{"formula": "wurtzite zinc telluride", "sg": "P63mc", "case": "biaxial ε_∥ = +3%, (11-20) plane", "xc": "hybrid DFT (HSE06)", "strain normal to the (11-20) plane [%]": -1.877}
{"formula": "scandium indium sulfide ScInS2", "sg": "P63/mmc", "xc": "PET-OMAD-S (machine-learned potential)", "shear modulus (Hill average) [GPa]": 30.70, "Young's modulus (Hill average) [GPa]": 77.15, "elastic constant C11 [GPa]": 90.55, "elastic constant C12 [GPa]": 28.53, "elastic constant C13 [GPa]": 32.16, "elastic constant C33 [GPa]": 111.3}
{"formula": "IrSbTe", "sg": "P21/c", "xc": "DFT (PBEsol)", "density of states within about 0.4 eV of the Fermi level [states/eV per atom]": 0.088}
{"formula": "Ga2TeSe4", "sg": "C2/m", "xc": "vdW-DF3-opt2", "remark": "doubtful: it includes the strain energy of another functional's geometry", "energy of formation [eV per atom]": -0.39}
{"formula": "tin monosulfide", "case": "freestanding sheet, keeping the SnSe lattice", "xc": "DFT (r2SCAN)", "remark": "doubtful: it relaxed to a cell whose proportions differ from the given one's by over 8%", "hole mass (harmonic mean over directions) [m_e]": 1.028}
{"formula": "TiZr6Bi intermetallic", "sg": "P3", "xc": "DFT (PBEsol)", "energy of formation [eV per atom]": -0.14}
{"formula": "rubidium potassium telluride RbKTe5", "sg": "Cm", "xc": "DFT (r2SCAN)", "volume [Å³ per atom]": 39.2}
{"formula": "MnBAsO", "sg": "Pmc21", "case": "at p = 3 GPa", "xc": "PBEsol+DMFT", "largest lasting moment of a d shell in the paramagnet [μB]": 4.037, "largest instantaneous moment of a d shell [μB]": 4.140}
{"formula": "HfTiVS6", "sg": "P3m1", "xc": "DFT (LDA)", "largest spin moment on one atom [μB]": 0.970}
{"formula": "rhombohedral holmium oxyfluoride", "xc": "SevenNet-0 (machine-learned potential)", "bulk modulus [GPa]": 130}
{"formula": "CuPd3Au2Sn8", "sg": "Pm", "xc": "hybrid DFT (HSE06)", "volume [Å³ per atom]": 21.8}
{"formula": "cesium bismuth sulfide CsBiS2", "sg": "R3m", "case": "keeping the RbBiS2 lattice", "xc": "DFT (r2SCAN)", "calculated smallest direct gap [eV]": 1.748, "experiment": "unstrained CsBiS2 (β, CsSbS2 type, P21/c): band gap 1.43 eV"}
{"formula": "Sb2Ga2SSe5", "sg": "P-3m1", "xc": "BEEF-vdW", "lowest optical phonon at the zone centre (negative if imaginary) [cm⁻¹]": -126.2}
{"formula": "La2Ni4AlSi3", "sg": "P-4m2", "xc": "MACE-MPA-0 (machine-learned potential)", "lowest optical phonon at the zone centre (negative if imaginary) [cm⁻¹]": 80.99}
{"formula": "Gd3Se2F4", "sg": "I4/mmm", "xc": "DFT (r2SCAN)", "elastic constant C11 [GPa]": 154.5, "elastic constant C12 [GPa]": 66.68, "elastic constant C13 [GPa]": 55.42, "elastic constant C33 [GPa]": 128.0, "elastic constant C44 [GPa]": -14.47}
{"formula": "VFeNi4 intermetallic", "sg": "Cmmm", "xc": "DFT (PBEsol)", "remark": "doubtful", "density [g/cm³]": 8.863, "mean distance to the nearest neighbour [Å]": 2.461, "lattice constant a [Å]": 3.469, "lattice constant b [Å]": 10.57, "lattice constant c [Å]": 3.491, "mean distance from the Ni site to its 12 nearest neighbours [Å]": 2.472}